{"formula": "Pb2CdS2Se", "sg": "#8", "xc": "r2SCAN meta-GGA", "static k value": 36.5}